Relaxed structures from a DFT study of TiI4 adsorbed on Si-terminated C54-TiSi2(111) precovered with 17.6 H per nm²

They can include metastable forms and reference structures, such as a clean host or a free molecule. Learned potentials proposed many of the starting structures, and made any amorphous part.

A slab (H24I4Si48Ti25), relaxed in rev-vdW-DF2 with the first 30 atoms held:
101
Lattice="11.8869 0 0 -3.2621 11.4608 0 0 0 27.5" pbc="T T F"
Si 0.07 2.651 6
Si 6.014 2.651 6
Si 2.945 6.471 6
Si 8.889 6.471 6
Si -0.123 10.292 6
Si 5.82 10.292 6
Si 3.042 1.896 6.934
Si 8.986 1.896 6.934
Si -0.026 5.716 6.934
Si 5.917 5.716 6.934
Si 2.849 9.536 6.934
Si 8.792 9.536 6.934
Ti 5.072 0.384 7.256
Ti 11.016 0.384 7.256
Ti 2.004 4.204 7.256
Ti 7.947 4.204 7.256
Ti -1.065 8.024 7.256
Ti 4.879 8.024 7.256
Ti -0.968 3.448 8.19
Ti 4.975 3.448 8.19
Ti 1.907 7.269 8.19
Ti 7.85 7.269 8.19
Ti -1.162 11.089 8.19
Ti 4.782 11.089 8.19
Si 1.062 1.936 8.512
Si 7.005 1.936 8.512
Si 3.937 5.757 8.512
Si 9.88 5.757 8.512
Si 0.868 9.577 8.512
Si 6.812 9.577 8.512
Si 4.035 1.198 9.431
Si 9.956 1.203 9.427
Si 0.939 5.031 9.392
Si 6.86 4.999 9.428
Si -2.093 8.833 9.429
Si 3.815 8.83 9.398
Si 2.898 3.445 9.695
Si 8.845 3.454 9.726
Si -0.134 7.256 9.712
Si 5.794 7.287 9.729
Si 2.695 11.069 9.687
Si 8.69 11.084 9.704
Si -0.039 2.625 10.634
Si 2.834 6.54 10.602
Si 8.84 6.482 10.683
Si 5.783 10.331 10.651
Si 5.865 2.69 10.774
Si -0.279 10.281 10.752
Ti 7.877 1.098 10.918
Ti 1.785 8.801 10.916
Ti 2.047 1.181 11.025
Ti -0.993 4.975 11.034
Ti 4.802 4.996 10.985
Ti 7.796 8.786 11.024
Ti 4.931 0.338 11.948
Ti 10.91 0.424 11.873
Ti 1.739 4.159 11.88
Ti -1.124 7.977 11.949
Si 9.698 2.561 12.041
Ti 7.888 4.192 12.042
Ti 4.862 8.019 12.022
Si 3.692 10.295 11.961
Si 6.707 6.43 12.053
Si 1.038 6.602 12.238
Si 3.871 2.807 12.258
Si -2.255 10.397 12.308
H 9.075 8.66 12.433
H 3.198 0.923 12.457
H -0.066 4.408 12.48
Si 3.448 5.896 13.124
Si 6.995 1.779 13.162
Si 1.001 9.325 13.239
Si 6.853 9.664 13.209
Si 1.113 1.779 13.267
H 9.004 3.312 13.306
Si 10.012 5.686 13.269
H 5.919 7.122 13.327
H 6.735 3.346 13.435
H 3.619 7.463 13.396
H 5.259 9.319 13.402
H 6.583 11.216 13.399
H 11.432 1.5 13.454
H 8.398 5.441 13.475
H -2.001 7.243 13.54
H 0.85 10.886 13.543
H 5.586 1.193 13.587
H 1.037 3.345 13.563
H -0.471 8.858 13.573
H 4.018 2.775 13.762
H -2.05 10.388 13.803
H 7.705 1.434 14.463
H 3.806 5.455 14.526
H 1.657 8.885 14.509
H 1.655 1.327 14.589
H -1.375 5.231 14.606
H 7.365 9.246 14.557
I 3.875 10.419 16.076
I 10.007 2.227 16.262
I 5.745 3.071 16.505
Ti 7.649 1.367 16.853
I 7.746 1.118 19.396

A slab (H24I4Si48Ti25), relaxed in rev-vdW-DF2 with the first 30 atoms held:
101
Lattice="11.8869 0 0 -3.2621 11.4608 0 0 0 27.5" pbc="T T F"
Si 0.07 2.651 6
Si 6.014 2.651 6
Si 2.945 6.471 6
Si 8.889 6.471 6
Si -0.123 10.292 6
Si 5.82 10.292 6
Si 3.042 1.896 6.934
Si 8.986 1.896 6.934
Si -0.026 5.716 6.934
Si 5.917 5.716 6.934
Si 2.849 9.536 6.934
Si 8.792 9.536 6.934
Ti 5.072 0.384 7.256
Ti 11.016 0.384 7.256
Ti 2.004 4.204 7.256
Ti 7.947 4.204 7.256
Ti -1.065 8.024 7.256
Ti 4.879 8.024 7.256
Ti -0.968 3.448 8.19
Ti 4.975 3.448 8.19
Ti 1.907 7.269 8.19
Ti 7.85 7.269 8.19
Ti -1.162 11.089 8.19
Ti 4.782 11.089 8.19
Si 1.062 1.936 8.512
Si 7.005 1.936 8.512
Si 3.937 5.757 8.512
Si 9.88 5.757 8.512
Si 0.868 9.577 8.512
Si 6.812 9.577 8.512
Si 4.034 1.201 9.428
Si 9.958 1.208 9.427
Si 0.926 5.032 9.412
Si 6.877 5.009 9.436
Si -2.097 8.834 9.43
Si 3.826 8.821 9.405
Si 2.897 3.449 9.69
Si 8.843 3.445 9.723
Si -0.135 7.248 9.715
Si 5.802 7.289 9.715
Si 2.697 11.057 9.67
Si 8.685 11.085 9.707
Si -0.061 2.641 10.623
Si 2.915 6.542 10.633
Si 5.837 2.663 10.733
Si 8.854 6.48 10.728
Si -0.277 10.297 10.74
Si 5.8 10.337 10.657
Ti 7.878 1.094 10.917
Ti 1.788 8.785 10.918
Ti 2.021 1.182 10.999
Ti 4.855 4.995 11.022
Ti 7.807 8.796 11.032
Ti -0.979 5.007 11.121
Ti 4.953 0.339 11.906
Ti 10.895 0.454 11.873
Ti 7.748 4.136 11.944
Ti 1.74 4.166 11.881
Ti -1.11 8.04 11.932
Si 3.706 10.271 11.921
Ti 4.89 8.014 12.012
Si 9.652 2.616 12.08
Si 6.804 6.461 12.088
Si 1.023 6.592 12.185
Si 3.85 2.784 12.257
Si -2.261 10.435 12.312
H 3.261 1.019 12.405
H 9.08 8.675 12.441
H -0.058 4.323 12.52
H 5.033 4.955 12.849
Si 7.003 1.716 13.197
Si 3.548 5.646 13.176
H 7.538 5.552 13.216
Si 1.054 9.42 13.224
Si 6.854 9.683 13.217
Si 1.12 1.79 13.261
H 8.948 3.459 13.274
H 5.909 7.121 13.299
H 6.718 3.262 13.443
H 3.701 7.234 13.372
H 5.259 9.321 13.419
H 6.574 11.237 13.391
H 5.558 1.165 13.545
H 11.442 1.519 13.453
Si -1.495 5.882 13.523
H -0.421 8.98 13.545
H 0.87 10.979 13.495
H 1.09 3.348 13.585
H -1.832 7.444 13.596
H 4.013 2.781 13.758
H -2.078 10.406 13.811
H 7.679 1.333 14.478
H 1.726 9.03 14.502
H 1.681 1.303 14.562
H 3.741 5.29 14.628
H 7.369 9.302 14.573
I 0.652 6.277 15.486
I 7.692 6.259 15.992
I 10.171 2.776 16.067
Ti 10.111 5.336 16.186
I -1.291 5.957 18.672

A slab (H24I4Si48Ti25), relaxed in rev-vdW-DF2 with the first 30 atoms held:
101
Lattice="11.8869 0 0 -3.2621 11.4608 0 0 0 27.5" pbc="T T F"
Si 0.07 2.651 6
Si 6.014 2.651 6
Si 2.945 6.471 6
Si 8.889 6.471 6
Si -0.123 10.292 6
Si 5.82 10.292 6
Si 3.042 1.896 6.934
Si 8.986 1.896 6.934
Si -0.026 5.716 6.934
Si 5.917 5.716 6.934
Si 2.849 9.536 6.934
Si 8.792 9.536 6.934
Ti 5.072 0.384 7.256
Ti 11.016 0.384 7.256
Ti 2.004 4.204 7.256
Ti 7.947 4.204 7.256
Ti -1.065 8.024 7.256
Ti 4.879 8.024 7.256
Ti -0.968 3.448 8.19
Ti 4.975 3.448 8.19
Ti 1.907 7.269 8.19
Ti 7.85 7.269 8.19
Ti -1.162 11.089 8.19
Ti 4.782 11.089 8.19
Si 1.062 1.936 8.512
Si 7.005 1.936 8.512
Si 3.937 5.757 8.512
Si 9.88 5.757 8.512
Si 0.868 9.577 8.512
Si 6.812 9.577 8.512
Si 4.032 1.199 9.43
Si 9.958 1.202 9.427
Si 0.941 5.031 9.393
Si 6.861 4.999 9.429
Si -2.094 8.832 9.431
Si 3.815 8.828 9.397
Si 2.9 3.444 9.696
Si 8.844 3.453 9.728
Si -0.135 7.255 9.714
Si 5.795 7.287 9.732
Si 2.693 11.069 9.679
Si 8.692 11.084 9.706
Si -0.039 2.625 10.636
Si 2.835 6.541 10.604
Si 8.841 6.483 10.687
Si 5.787 10.337 10.651
Si 5.866 2.69 10.779
Si -0.282 10.28 10.751
Ti 7.874 1.1 10.908
Ti 1.783 8.8 10.913
Ti 2.044 1.181 11.028
Ti -0.993 4.972 11.03
Ti 4.802 4.995 10.983
Ti 7.794 8.786 11.031
Ti 4.931 0.336 11.936
Ti 10.915 0.425 11.876
Ti 1.743 4.16 11.879
Si 3.69 10.297 11.939
Si 9.698 2.556 12.043
Ti 7.885 4.181 12.05
Ti -1.117 7.978 11.956
Ti 4.861 8.022 12.025
Si 6.705 6.426 12.054
Si 1.042 6.601 12.244
Si 3.876 2.805 12.263
Si -2.254 10.396 12.313
H 9.08 8.661 12.437
H 3.21 0.935 12.454
H -0.066 4.41 12.475
Si 3.457 5.889 13.126
Si 7.018 1.719 13.199
Si 1.024 9.338 13.242
Si 6.844 9.674 13.21
Si 1.115 1.786 13.274
H 9.015 3.301 13.313
Si 10.021 5.684 13.264
H 5.916 7.125 13.323
H 3.625 7.456 13.4
H 5.244 9.338 13.417
H 6.58 11.228 13.394
H 11.433 1.503 13.475
H 6.766 3.288 13.48
H 8.415 5.428 13.469
H -1.996 7.241 13.542
H 0.858 10.9 13.531
H 5.579 1.169 13.572
H 1.039 3.352 13.567
H -0.445 8.866 13.585
H 4.025 2.778 13.766
H -2.045 10.382 13.809
H 7.726 1.307 14.453
H 3.813 5.448 14.528
H 1.7 8.928 14.514
H 1.669 1.335 14.592
H -1.359 5.228 14.598
H 7.355 9.268 14.563
I 6.992 6.355 16.295
I 5.186 2.633 16.663
I 9.355 2.934 16.694
Ti 7.172 4.059 17.414
I 7.133 4.329 19.947

A slab (H24I4Si48Ti25), relaxed in rev-vdW-DF2 with the first 30 atoms held:
101
Lattice="11.8869 0 0 -3.2621 11.4608 0 0 0 27.5" pbc="T T F"
Si 0.07 2.651 6
Si 6.014 2.651 6
Si 2.945 6.471 6
Si 8.889 6.471 6
Si -0.123 10.292 6
Si 5.82 10.292 6
Si 3.042 1.896 6.934
Si 8.986 1.896 6.934
Si -0.026 5.716 6.934
Si 5.917 5.716 6.934
Si 2.849 9.536 6.934
Si 8.792 9.536 6.934
Ti 5.072 0.384 7.256
Ti 11.016 0.384 7.256
Ti 2.004 4.204 7.256
Ti 7.947 4.204 7.256
Ti -1.065 8.024 7.256
Ti 4.879 8.024 7.256
Ti -0.968 3.448 8.19
Ti 4.975 3.448 8.19
Ti 1.907 7.269 8.19
Ti 7.85 7.269 8.19
Ti -1.162 11.089 8.19
Ti 4.782 11.089 8.19
Si 1.062 1.936 8.512
Si 7.005 1.936 8.512
Si 3.937 5.757 8.512
Si 9.88 5.757 8.512
Si 0.868 9.577 8.512
Si 6.812 9.577 8.512
Si 4.027 1.195 9.443
Si 9.963 1.202 9.41
Si 0.943 5.024 9.414
Si 6.856 5.013 9.425
Si -2.086 8.838 9.431
Si 3.819 8.821 9.409
Si 2.91 3.45 9.713
Si 8.829 3.455 9.71
Si -0.128 7.248 9.723
Si 5.782 7.299 9.737
Si 2.692 11.069 9.684
Si 8.684 11.082 9.697
Si -0.043 2.626 10.623
Si 5.769 10.347 10.648
Si 5.907 2.706 10.744
Si 2.846 6.465 10.697
Si 8.853 6.526 10.664
Si -0.288 10.269 10.747
Ti 7.902 1.137 10.876
Ti 2.028 1.169 11.038
Ti -1.056 4.95 10.987
Ti 1.815 8.785 10.963
Ti 7.783 8.819 11.01
Ti 4.847 4.992 11.072
Ti 4.917 0.344 11.936
Ti 10.884 0.424 11.858
Ti 1.745 4.149 11.902
Si 9.698 2.583 12.024
Ti 7.888 4.21 12.036
Si 6.758 6.535 12.003
Ti -1.108 7.998 11.959
Ti 4.765 8.051 12.01
Si 3.732 10.425 11.963
Si 3.855 2.775 12.18
Si 0.902 6.512 12.224
H 2.906 8.28 12.342
Si -2.279 10.404 12.315
H -0.07 4.419 12.415
H 9.078 8.691 12.415
H 3.127 0.757 12.474
H 4.997 5.052 12.975
Si 7.075 1.718 13.166
Si 10.005 5.702 13.236
H 5.922 7.157 13.243
Si 6.834 9.651 13.205
Si 1.031 1.769 13.263
H 9.01 3.316 13.303
Si 1.044 9.38 13.255
H 11.321 1.538 13.398
H 6.794 3.284 13.442
Si 3.502 5.528 13.373
H 3.806 7.112 13.443
H 5.24 9.317 13.439
H 6.587 11.209 13.397
H 5.636 1.14 13.512
H 8.388 5.466 13.457
H -2.003 7.255 13.537
H 0.853 10.943 13.521
H 0.977 3.33 13.575
H -0.421 8.894 13.598
H -2.074 10.38 13.809
H 7.726 1.336 14.462
H 1.737 9.021 14.528
H 1.462 1.272 14.604
H -1.379 5.212 14.559
H 7.343 9.239 14.556
I 4.097 2.739 15.026
I 1.353 6.429 16.035
Ti 3.61 5.169 16.084
I 5.742 6.6 16.204
I 3.473 3.946 18.4

A slab (H24I4Si48Ti25), relaxed in rev-vdW-DF2 with the first 30 atoms held:
101
Lattice="11.8869 0 0 -3.2621 11.4608 0 0 0 27.5" pbc="T T F"
Si 0.07 2.651 6
Si 6.014 2.651 6
Si 2.945 6.471 6
Si 8.889 6.471 6
Si -0.123 10.292 6
Si 5.82 10.292 6
Si 3.042 1.896 6.934
Si 8.986 1.896 6.934
Si -0.026 5.716 6.934
Si 5.917 5.716 6.934
Si 2.849 9.536 6.934
Si 8.792 9.536 6.934
Ti 5.072 0.384 7.256
Ti 11.016 0.384 7.256
Ti 2.004 4.204 7.256
Ti 7.947 4.204 7.256
Ti -1.065 8.024 7.256
Ti 4.879 8.024 7.256
Ti -0.968 3.448 8.19
Ti 4.975 3.448 8.19
Ti 1.907 7.269 8.19
Ti 7.85 7.269 8.19
Ti -1.162 11.089 8.19
Ti 4.782 11.089 8.19
Si 1.062 1.936 8.512
Si 7.005 1.936 8.512
Si 3.937 5.757 8.512
Si 9.88 5.757 8.512
Si 0.868 9.577 8.512
Si 6.812 9.577 8.512
Si 4.034 1.199 9.432
Si 9.959 1.203 9.427
Si 0.939 5.03 9.394
Si 6.857 4.998 9.429
Si -2.095 8.833 9.429
Si 3.817 8.83 9.398
Si 2.898 3.445 9.698
Si 8.844 3.454 9.726
Si -0.137 7.256 9.714
Si 5.794 7.287 9.727
Si 2.695 11.068 9.682
Si 8.692 11.084 9.705
Si -0.039 2.628 10.637
Si 2.831 6.541 10.592
Si 5.787 10.337 10.648
Si 8.839 6.483 10.684
Si 5.864 2.688 10.779
Si -0.279 10.281 10.753
Ti 7.876 1.101 10.911
Ti 1.784 8.801 10.916
Ti 2.04 1.177 11.021
Ti -0.994 4.975 11.04
Ti 4.799 4.995 10.991
Ti 7.795 8.786 11.026
Ti 4.935 0.335 11.941
Ti 10.914 0.425 11.873
Ti 1.745 4.159 11.886
Si 3.695 10.3 11.947
Si 9.699 2.559 12.041
Ti 7.878 4.181 12.044
Ti -1.123 7.977 11.956
Ti 4.87 8.032 12.014
Si 6.703 6.429 12.051
Si 1.03 6.605 12.241
Si 3.872 2.796 12.27
Si -2.254 10.396 12.309
H 3.214 0.951 12.446
H 9.074 8.658 12.435
H -0.06 4.418 12.487
Si 3.418 5.954 13.081
Si 7.03 1.723 13.203
Si 1.012 9.34 13.245
Si 6.85 9.671 13.206
Si 1.11 1.772 13.267
H 9.012 3.304 13.31
Si 9.992 5.679 13.27
H 5.914 7.127 13.322
H 6.76 3.293 13.444
H 3.62 7.514 13.37
H 5.245 9.35 13.395
H 6.586 11.225 13.393
H 11.428 1.495 13.469
H 1.026 3.336 13.547
H 8.375 5.445 13.466
H 0.847 10.902 13.531
H 5.59 1.176 13.581
H -2.003 7.237 13.55
H -0.455 8.862 13.585
H 4.012 2.767 13.774
H -2.048 10.382 13.804
H 7.724 1.356 14.482
H 3.744 5.58 14.546
H 1.688 8.925 14.515
H 1.666 1.33 14.587
H -1.418 5.209 14.61
H 7.353 9.256 14.559
I 5.668 4.069 16.292
I 1.337 4.971 16.302
I 4.278 8.155 16.429
Ti 3.748 5.683 16.893
I 3.714 5.579 19.453
